{"compound": "Pb2HgSnS4", "space_group": "R-3m, No. 166", "method": "HSE06 hybrid DFT", "calculated VBM–CBM gap [eV]": 0.73}
{"compound": "PdPt2NiGe2", "space_group": "P3m1", "system": "at 3 GPa", "method": "N12", "DOS within ~0.2 eV of EF [states/eV per atom]": 0.424}
{"compound": "K2SiS3", "space_group": "C2/m", "method": "DFT (PBEsol)", "calculated minimum vertical band gap [eV]": 2.732}
{"compound": "Sn4HgSeTe4", "space_group": "I4mm, No. 107", "system": "shear strain of +3% between the [110] and [001] directions", "method": "r2SCAN+rVV10", "DOS within ~0.2 eV of EF [states/eV per atom]": 0.258}
{"compound": "Pb2GeCl6", "space_group": "R-3m, No. 166", "method": "MGGAC", "calculated minimum vertical band gap [eV]": 3.116}
{"compound": "Mo8Co", "space_group": "I4/mmm, No. 139", "method": "r2SCAN meta-GGA", "DOS within ~0.2 eV of EF [states/eV per atom]": 0.717, "spin polarisation of the electronic states near the Fermi level [%]": 9.33, "G_VRH [GPa]": 110.7, "E_VRH [GPa]": 290.6, "C11 [GPa]": 412.9, "C12 [GPa]": 178.8}
{"compound": "SbAs5S3Se6", "space_group": "Cm", "system": "+1.5% uniaxial strain along [100]", "method": "r2SCAN+D3(BJ)", "calculated minimum vertical band gap [eV]": 0.734}
{"compound": "Sn4Se3SC4N4F4", "space_group": "Pm, No. 6", "system": "-1.5% (001) biaxial strain", "method": "B3PW91", "calculated VBM–CBM gap [eV]": 3.74}
{"compound": "Sr6SbP5", "space_group": "P31m, No. 157", "method": "BLYP", "remark": "doubtful: the gap is so narrow that the bands may be inverted", "mh* (harmonic average over directions) [mₑ]": 0.596}
{"compound": "SnBiSe2", "space_group": "P2_1/m, No. 11", "method": "DFT-LDA", "remark": "doubtful: it includes the strain energy of another functional's geometry", "ΔHf [eV/atom]": -0.33}
{"compound": "Mg4Ge3Se5Te2", "space_group": "R3m, No. 160", "system": "-2% (0001) biaxial strain", "method": "HSE06 hybrid DFT", "calculated VBM–CBM gap [eV]": 0.85}
{"compound": "V2GaC", "space_group": "P6_3/mmc, No. 194", "system": "+1% (0001) biaxial strain", "method": "PBEsol+DMFT", "maximum long-time d-shell magnetic moment in the paramagnetic phase [Bohr magnetons]": 0.159, "largest instantaneous d-shell moment m_inst [Bohr magnetons]": 1.798, "quasiparticle mass enhancement": 1.212}
{"compound": "Mg4SSe3", "space_group": "Amm2", "method": "PET-OMAD-S (machine-learned potential)", "V/N [A^3/atom]": 25.2}
{"compound": "GaAlBi2", "space_group": "Cm", "method": "DFT (PBEsol)", "calculated VBM–CBM gap [eV]": 0.00}
{"compound": "CrIr2", "space_group": "Cmcm, No. 63", "method": "DFT (PBEsol)", "ΔHf [eV/atom]": -0.22}
{"compound": "BaSrPb", "space_group": "P4/nmm", "method": "N12", "V/N [A^3/atom]": 43.5}